Calculated properties

crystal & system & method & remark & segregation energy relative to the equivalent site in bulk CuAl$_2$ (negative if bound), most stable site [eV] \\
\hline
Sn substituting for Al at the Σ5 (310)[001] symmetric tilt grain boundary in θ-CuAl2 & GB solute coverage = 1.1 atoms nm⁻² & DFT-PBEsol & not checked against measurements; may include another fault beside the boundary & -0.25 \\